DFT results

1. NbW2MoSi8 (Cmmm): r2SCAN unit cell dimension a 6.447 Å, lattice parameter b 15.81 Å, unit cell dimension c 3.220 Å, crystallographic density Dx 7.904 g/cm3, mean nearest-neighbour distance 2.616 Å
2. Cu2ZnCl4 (P-42m): r2SCAN unit cell dimension a 5.352 Å, unit cell dimension c 5.243 Å, crystallographic density Dx 3.696 g/cm3, mean nearest-neighbour distance 2.294 Å
3. Mo1 Pt3 (Pmmn, orthorhombic): r2SCAN unit cell dimension a 4.568 Å, lattice parameter b 5.481 Å, unit cell dimension c 4.855 Å, crystallographic density Dx 18.61 g/cm3, mean nearest-neighbour distance 2.730 Å, distance from platinum to the closest atom in its first coordination shell 2.728 Å
4. Nb2 Te1 (P4/nmm, tetragonal): r2SCAN+D3(BJ) unit cell dimension a 3.472 Å, unit cell dimension c 10.63 Å, crystallographic density Dx 8.126 g/cm3, mean nearest-neighbour distance 2.857 Å, Te–neighbour distance averaged over the 5 closest atoms 2.880 Å
5. Mg2Sc6CO (Fm-3m): PBEsol unit cell dimension a 9.020 Å, crystallographic density Dx 3.135 g/cm3, mean nearest-neighbour distance 2.435 Å
6. Cl1 H1 K2 O1 (P2_1/m, monoclinic), uniaxial strain ∥ [001]: +2%: r2SCAN unit cell dimension a 6.394 Å, lattice parameter b 4.170 Å, unit cell dimension c 8.326 Å, crystallographic density Dx 2.052 g/cm3, mean nearest-neighbour distance 2.024 Å, distance from chlorine to the closest atom in its first coordination shell 2.903 Å
7. 3R-CuInO2, uniaxial strain ∥ [0001]: +1%: r2SCAN unit cell dimension a 3.299 Å, unit cell dimension c 17.56 Å, crystallographic density Dx 6.332 g/cm3, mean nearest-neighbour distance 1.932 Å, distance from indium to the closest atom in its first coordination shell 2.189 Å, longest In bond length in the first coordination shell 2.189 Å [expt.: unstrained CuInO2 (delafossite, R-3m): a = 3.292, c = 17.388 Å]
8. anticotunnite Li2O: HSE06 unit cell dimension a 5.046 Å, lattice parameter b 3.085 Å, unit cell dimension c 5.814 Å, crystallographic density Dx 2.193 g/cm3, mean nearest-neighbour distance 1.938 Å, distance from oxygen to the closest atom in its first coordination shell 1.938 Å [expt.: Li2O (Fm-3m): density 2013 kg/m³, or 2.013 g/cm³ (298 K)]
9. Cu1 Ga2 Ta1 (P4/mmm, tetragonal): r2SCAN unit cell dimension a 3.926 Å, unit cell dimension c 3.778 Å, crystallographic density Dx 10.95 g/cm3, mean nearest-neighbour distance 2.724 Å
10. ZrFe4Au (F-43m): r2SCAN unit cell dimension a 6.976 Å, crystallographic density Dx 10.01 g/cm3, mean nearest-neighbour distance 2.596 Å
11. ordered Mg0.5Zn0.5IrGa (P-3m1, trigonal): r2SCAN unit cell dimension a 4.308 Å, unit cell dimension c 5.394 Å, crystallographic density Dx 11.75 g/cm3, mean nearest-neighbour distance 2.601 Å
12. B1 Co1 Pt1 Y2 (P4/mmm, tetragonal): r2SCAN unit cell dimension a 5.022 Å, unit cell dimension c 3.651 Å, crystallographic density Dx 7.983 g/cm3, mean nearest-neighbour distance 2.355 Å, distance from platinum to the closest atom in its first coordination shell 3.104 Å, longest Pt bond length in the first coordination shell 3.104 Å
13. Br1 O2 Pb1 Sb1 (Cmcm, orthorhombic): r2SCAN unit cell dimension a 5.694 Å, lattice parameter b 12.88 Å, unit cell dimension c 5.503 Å, crystallographic density Dx 7.257 g/cm3, mean nearest-neighbour distance 2.421 Å, Br–neighbour distance averaged over the 16 closest atoms 3.620 Å
14. Ca1 I4 Tl2 (C2/m, monoclinic): PBEsol unit cell dimension a 14.86 Å, lattice parameter b 4.591 Å, unit cell dimension c 9.373 Å, crystallographic density Dx 5.641 g/cm3, mean nearest-neighbour distance 3.170 Å, conventional unit-cell parameter β 118.3 deg
15. Mg1 Pd1 Zn2 (P4/mmm, tetragonal): r2SCAN unit cell dimension a 3.836 Å, unit cell dimension c 4.059 Å, crystallographic density Dx 7.271 g/cm3, mean nearest-neighbour distance 2.712 Å
16. F1 Li1 (Fm-3m, cubic): PBEsol unit cell dimension a 4.003 Å, crystallographic density Dx 2.686 g/cm3, mean nearest-neighbour distance 2.002 Å, F–neighbour distance averaged over the 6 closest atoms 2.002 Å [expt.: a = 4.02 Å, density 2.6 g/cm³ (rock-salt)]
17. Al1 Mg1 Pb2 Y1 (P3m1, trigonal): PBEsol unit cell dimension a 4.600 Å, unit cell dimension c 7.280 Å, crystallographic density Dx 6.903 g/cm3, mean nearest-neighbour distance 2.897 Å
18. K2 O6 Ru1 Ti1 (Amm2, orthorhombic): r2SCAN unit cell dimension a 3.742 Å, lattice parameter b 7.139 Å, unit cell dimension c 10.67 Å, crystallographic density Dx 3.764 g/cm3, mean nearest-neighbour distance 1.983 Å
19. In4SbP3 (Cm): r2SCAN unit cell dimension a 15.90 Å, lattice parameter b 4.282 Å, unit cell dimension c 7.411 Å, crystallographic density Dx 5.007 g/cm3, mean nearest-neighbour distance 2.595 Å, conventional unit-cell parameter β 117.7 deg
20. Ba3 Hf1 O9 Ti1 Zr1 (P3m1, trigonal): HSE06 unit cell dimension a 5.813 Å, unit cell dimension c 7.126 Å, crystallographic density Dx 6.955 g/cm3, mean nearest-neighbour distance 2.197 Å, distance from titanium to the closest atom in its first coordination shell 1.983 Å, longest Ti bond length in the first coordination shell 1.987 Å
21. HfTiN2O (I4mm): r2SCAN unit cell dimension a 3.882 Å, unit cell dimension c 10.40 Å, crystallographic density Dx 5.726 g/cm3, mean nearest-neighbour distance 1.926 Å
22. Mg6 Pd1 Rh2 (P-3m1, trigonal): r2SCAN unit cell dimension a 4.530 Å, unit cell dimension c 8.464 Å, crystallographic density Dx 5.056 g/cm3, mean nearest-neighbour distance 2.658 Å
23. Br6 Ca1 In2 Pb1 (R3, rhombohedral), uniaxial strain ∥ [0001]: -1.5%: r2SCAN unit cell dimension a 8.066 Å, unit cell dimension c 19.56 Å, crystallographic density Dx 4.324 g/cm3, mean nearest-neighbour distance 2.987 Å, distance from lead to the closest atom in its first coordination shell 3.014 Å, longest Pb bond length in the first coordination shell 3.033 Å
24. ordered In0.4Al0.6P (I-4m2, tetragonal), under 1 GPa: HSE06 unit cell dimension a 3.971 Å, unit cell dimension c 28.10 Å, crystallographic density Dx 3.488 g/cm3, mean nearest-neighbour distance 2.404 Å, mean distance between the phosphorus site and the 4 closest atoms 2.434 Å